PBE+D3(BJ) predicts that trigonal Ga<sub>6</sub>TeS<sub>2</sub>Se<sub>3</sub> (space group P321) has a D<sub>calc</sub> of 4.761 g/cc, a ⟨d<sub>NN</sub>⟩ of 2.441 angstrom, a cell parameter a of 6.524 angstrom, a unit-cell edge length c of 16.03 angstrom, a Te–neighbour distance averaged over the 3 closest atoms of 2.655 angstrom and a S–neighbour distance averaged over the 3 closest atoms of 2.373 angstrom.
PBE predicts that orthorhombic Nb<sub>2</sub>Al<sub>5</sub>Ga (space group C222) has a D<sub>calc</sub> of 5.081 g/cc, a ⟨d<sub>NN</sub>⟩ of 2.712 angstrom, a cell parameter a of 5.434 angstrom, a b-axis lattice constant of 8.642 angstrom, a unit-cell edge length c of 5.433 angstrom and a Ga–neighbour distance averaged over the 12 closest atoms of 2.835 angstrom.
PBEsol predicts that tetragonal Sc<sub>2</sub>AsPO<sub>8</sub> (space group I-4m2) has a D<sub>calc</sub> of 4.054 g/cc, a ⟨d<sub>NN</sub>⟩ of 1.713 angstrom, a cell parameter a of 6.674 angstrom, a unit-cell edge length c of 5.956 angstrom, a P–neighbour distance averaged over the 4 closest atoms of 1.551 angstrom and an As–neighbour distance averaged over the 4 closest atoms of 1.699 angstrom.
PBEsol gives AlIn2N3 (space group Cmc21) a D<sub>calc</sub> of 6.100 g/cc, a ⟨d<sub>NN</sub>⟩ of 1.981 angstrom, a cell parameter a of 10.19 angstrom, a b-axis lattice constant of 5.863 angstrom, a unit-cell edge length c of 5.445 angstrom and an Al–neighbour distance averaged over the 4 closest atoms of 1.899 angstrom.
r2SCAN gives orthorhombic Hf<sub>2</sub>ZrTiO<sub>8</sub> (space group Pmmm) a D<sub>calc</sub> of 7.164 g/cc, a ⟨d<sub>NN</sub>⟩ of 2.035 angstrom, a cell parameter a of 3.169 angstrom, a b-axis lattice constant of 6.734 angstrom, a unit-cell edge length c of 6.778 angstrom and a Ti–neighbour distance averaged over the 6 closest atoms of 2.014 angstrom.
PBEsol gives RuOs3GeSn3 (space group P1) a D<sub>calc</sub> of 13.87 g/cc, a ⟨d<sub>NN</sub>⟩ of 2.559 angstrom, a cell parameter a of 5.082 angstrom, a b-axis lattice constant of 5.085 angstrom, a unit-cell edge length c of 5.104 angstrom and a Ru–neighbour distance averaged over the 13 closest atoms of 2.908 angstrom.
PBEsol gives monoclinic NaLiSi<sub>4</sub>N<sub>6</sub> (space group Cm) a D<sub>calc</sub> of 3.066 g/cc, a ⟨d<sub>NN</sub>⟩ of 1.796 angstrom, a cell parameter a of 5.412 angstrom, a b-axis lattice constant of 9.380 angstrom, a unit-cell edge length c of 4.830 angstrom and a cell angle beta (conventional cell) of 90.11 °.
r2SCAN gives tetragonal Si<sub>2</sub>GeC (space group P-4m2) a D<sub>calc</sub> of 3.881 g/cc, a ⟨d<sub>NN</sub>⟩ of 2.074 angstrom, a C–neighbour distance averaged over the 4 closest atoms of 1.999 angstrom and a Ge–neighbour distance averaged over the 4 closest atoms of 2.299 angstrom.
PBE gives orthorhombic MgCdZn<sub>2</sub>O<sub>4</sub> (space group Amm2) a D<sub>calc</sub> of 4.905 g/cc, a ⟨d<sub>NN</sub>⟩ of 2.015 angstrom, a cell parameter a of 3.355 angstrom, a b-axis lattice constant of 7.994 angstrom, a unit-cell edge length c of 8.369 angstrom and a Mg–neighbour distance averaged over the 4 closest atoms of 2.019 angstrom.
PBE gives Mg2CdZnCu2O6 (space group Cm) a D<sub>calc</sub> of 4.870 g/cc, a ⟨d<sub>NN</sub>⟩ of 2.001 angstrom, a cell parameter a of 11.87 angstrom, a b-axis lattice constant of 3.394 angstrom, a unit-cell edge length c of 7.961 angstrom and a cell angle beta (conventional cell) of 107.2 °.
PBEsol gives triclinic MoWO<sub>6</sub> (space group P-1) a D<sub>calc</sub> of 5.836 g/cc, a ⟨d<sub>NN</sub>⟩ of 1.776 angstrom, a cell parameter a of 5.218 angstrom, a b-axis lattice constant of 5.290 angstrom, a unit-cell edge length c of 7.749 angstrom and a W–neighbour distance averaged over the 6 closest atoms of 1.929 angstrom.
PBEsol gives cubic Rb<sub>2</sub>NiF<sub>6</sub> (space group Fm-3m) a D<sub>calc</sub> of 3.859 g/cc, a ⟨d<sub>NN</sub>⟩ of 2.055 angstrom, a cell parameter a of 8.394 angstrom and a Rb–neighbour distance averaged over the 12 closest atoms of 2.984 angstrom. Experiment gives it a = 8.44 Å (cubic).
PBEsol predicts that NbV2C3 (space group Immm) has a D<sub>calc</sub> of 6.690 g/cc, a ⟨d<sub>NN</sub>⟩ of 2.083 angstrom, a cell parameter a of 2.995 angstrom, a b-axis lattice constant of 4.261 angstrom, a unit-cell edge length c of 8.979 angstrom and a Nb–neighbour distance averaged over the 6 closest atoms of 2.158 angstrom.
r2SCAN predicts that tetragonal Cs<sub>2</sub>PbSnBr<sub>4</sub>Cl<sub>2</sub> (space group I4/mmm) has a D<sub>calc</sub> of 4.191 g/cc, a ⟨d<sub>NN</sub>⟩ of 3.094 angstrom, a cell parameter a of 8.337 angstrom, a unit-cell edge length c of 11.20 angstrom, a Br–neighbour distance averaged over the 2 closest atoms of 2.947 angstrom and a Cl–neighbour distance averaged over the 2 closest atoms of 2.800 angstrom.
PBEsol predicts that monoclinic Co<sub>8</sub>As<sub>3</sub>P (space group Pm) has a D<sub>calc</sub> of 9.039 g/cc, a ⟨d<sub>NN</sub>⟩ of 2.245 angstrom, a cell parameter a of 5.474 angstrom, a b-axis lattice constant of 3.579 angstrom, a unit-cell edge length c of 6.819 angstrom and a cell angle beta (conventional cell) of 90.29 °.
PBEsol gives Au6AsPS6 (space group R3) a D<sub>calc</sub> of 8.559 g/cc, a ⟨d<sub>NN</sub>⟩ of 2.272 angstrom, a cell parameter a of 10.53 angstrom, a unit-cell edge length c of 8.970 angstrom, an As–neighbour distance averaged over the 3 closest atoms of 2.338 angstrom and a P–neighbour distance averaged over the 3 closest atoms of 2.191 angstrom.
r2SCAN predicts that CsPbBrCl<sub>2</sub> perovskite (space group P4/mmm) has a D<sub>calc</sub> of 4.254 g/cc, a ⟨d<sub>NN</sub>⟩ of 3.099 angstrom, a cell parameter a of 5.672 angstrom, a unit-cell edge length c of 5.957 angstrom, a Cl–neighbour distance averaged over the 2 closest atoms of 2.836 angstrom and a Br–neighbour distance averaged over the 2 closest atoms of 2.978 angstrom.
PBEsol gives NiIr2Si6 (space group Immm) a D<sub>calc</sub> of 7.763 g/cc, a ⟨d<sub>NN</sub>⟩ of 2.375 angstrom, a cell parameter a of 3.934 angstrom, a b-axis lattice constant of 5.608 angstrom, a unit-cell edge length c of 11.86 angstrom and an Ir–neighbour distance averaged over the 8 closest atoms of 2.452 angstrom.
PBE gives Ga5Sb3PAs (space group P1) a D<sub>calc</sub> of 5.119 g/cc, a ⟨d<sub>NN</sub>⟩ of 2.506 angstrom, a cell parameter a of 5.975 angstrom, a b-axis lattice constant of 7.297 angstrom, a unit-cell edge length c of 7.322 angstrom and a P–neighbour distance averaged over the 4 closest atoms of 2.417 angstrom.
r²SCAN+D3(BJ) predicts that HfZrMo2S8 (space group Pm) has a D<sub>calc</sub> of 5.024 g/cc, a ⟨d<sub>NN</sub>⟩ of 2.477 angstrom, a cell parameter a of 5.809 angstrom, a b-axis lattice constant of 3.352 angstrom, a unit-cell edge length c of 12.34 angstrom and a cell angle beta (conventional cell) of 99.03 °.
rev-vdW-DF2 gives ScGeSbTe3Se (space group Pm) a D<sub>calc</sub> of 5.843 g/cc, a ⟨d<sub>NN</sub>⟩ of 2.829 angstrom, a cell parameter a of 7.128 angstrom, a b-axis lattice constant of 4.118 angstrom, a unit-cell edge length c of 13.78 angstrom and a cell angle beta (conventional cell) of 99.88 °.
PBEsol gives Na4H3F (space group Pm-3m) a D<sub>calc</sub> of 1.780 g/cc, a ⟨d<sub>NN</sub>⟩ of 2.369 angstrom, a cell parameter a of 4.738 angstrom, a F–neighbour distance averaged over the 6 closest atoms of 2.369 angstrom and a H–neighbour distance averaged over the 6 closest atoms of 2.369 angstrom.
PBEsol predicts that monoclinic Si<sub>3</sub>CO<sub>8</sub> (space group C2) has a D<sub>calc</sub> of 2.651 g/cc, a ⟨d<sub>NN</sub>⟩ of 1.522 angstrom, a cell parameter a of 6.569 angstrom, a b-axis lattice constant of 6.560 angstrom, a unit-cell edge length c of 6.519 angstrom and a cell angle beta (conventional cell) of 90.32 °.
LDA gives cubic Cd<sub>4</sub>TeS<sub>3</sub> (space group P-43m) a D<sub>calc</sub> of 5.348 g/cc, a ⟨d<sub>NN</sub>⟩ of 2.549 angstrom, a cell parameter a of 5.935 angstrom, a S–neighbour distance averaged over the 4 closest atoms of 2.524 angstrom and a Te–neighbour distance averaged over the 4 closest atoms of 2.719 angstrom.
PBEsol predicts that monoclinic Sc<sub>4</sub>PdPtCd<sub>2</sub>Zn<sub>4</sub> (space group Cm) has a D<sub>calc</sub> of 7.726 g/cc, a ⟨d<sub>NN</sub>⟩ of 2.692 angstrom, a cell parameter a of 8.964 angstrom, a b-axis lattice constant of 5.346 angstrom, a unit-cell edge length c of 8.680 angstrom and a cell angle beta (conventional cell) of 90.12 °.
PBEsol gives cubic Cs<sub>2</sub>AgBiI<sub>6</sub> a D<sub>calc</sub> of 5.245 g/cc, a ⟨d<sub>NN</sub>⟩ of 3.194 angstrom, a cell parameter a of 11.94 angstrom and an I–neighbour distance averaged over the 2 closest atoms of 2.985 angstrom.
PBE gives orthorhombic ZrVCo<sub>2</sub>Si<sub>2</sub> (space group Pmn2<sub>1</sub>) a D<sub>calc</sub> of 6.502 g/cc, a ⟨d<sub>NN</sub>⟩ of 2.393 angstrom, a cell parameter a of 3.695 angstrom, a b-axis lattice constant of 6.226 angstrom, a unit-cell edge length c of 7.019 angstrom and a Zr–neighbour distance averaged over the 11 closest atoms of 2.765 angstrom.
PBEsol gives tetragonal Mg<sub>2</sub>SnZnO<sub>4</sub> (space group P4/mmm) a D<sub>calc</sub> of 5.311 g/cc, a ⟨d<sub>NN</sub>⟩ of 2.262 angstrom, a cell parameter a of 4.523 angstrom, a unit-cell edge length c of 4.534 angstrom, a Mg–neighbour distance averaged over the 6 closest atoms of 2.263 angstrom and a Sn–neighbour distance averaged over the 6 closest atoms of 2.263 angstrom.
PBEsol predicts that Ti3Ni3GeSi2 (space group P-6) has a D<sub>calc</sub> of 6.361 g/cc, a ⟨d<sub>NN</sub>⟩ of 2.409 angstrom, a cell parameter a of 6.093 angstrom, a unit-cell edge length c of 3.641 angstrom and a Ni–neighbour distance averaged over the 12 closest atoms of 2.629 angstrom.
PBEsol predicts that tetragonal Sn<sub>2</sub>PbO<sub>4</sub> (space group P4<sub>2</sub>/mbc) has a D<sub>calc</sub> of 6.808 g/cc, a ⟨d<sub>NN</sub>⟩ of 2.162 angstrom, a cell parameter a of 8.727 angstrom, a unit-cell edge length c of 6.515 angstrom, a Pb–neighbour distance averaged over the 3 closest atoms of 2.180 angstrom and a Sn–neighbour distance averaged over the 3 closest atoms of 2.171 angstrom.
r2SCAN gives monoclinic YSc<sub>3</sub>HfZrO<sub>10</sub> (space group Cm) a D<sub>calc</sub> of 4.837 g/cc, a ⟨d<sub>NN</sub>⟩ of 2.063 angstrom, a cell parameter a of 10.65 angstrom, a b-axis lattice constant of 3.982 angstrom, a unit-cell edge length c of 10.58 angstrom and a cell angle beta (conventional cell) of 90.79 °.
PBEsol gives monoclinic Sn<sub>3</sub>Ge<sub>3</sub>Se<sub>2</sub>STe<sub>3</sub> (space group Cm) a D<sub>calc</sub> of 6.107 g/cc, a ⟨d<sub>NN</sub>⟩ of 2.805 angstrom, a cell parameter a of 7.199 angstrom, a b-axis lattice constant of 12.47 angstrom, a unit-cell edge length c of 7.351 angstrom and a cell angle beta (conventional cell) of 109.1 °.